DFT results

We ran r2SCAN+rVV10 on a surface W atom (bonded to 10 W, and to C of the adsorbate; 0.1 Å above the adsorbate-free surface's top heavy atom; one of 2 alike) beside intact adsorbed CoCp(CO)2 on adsorbate-free W(110) (adsorbed at an areal density of 0.88/nm²) (remark: at best metastable, as a reacted form is lower) and found that its smallest bonded W–W distance is 2.72 Å, its longest W–W bond is 3.23 Å and its W–C bond length to the adsorbate is 2.25 Å.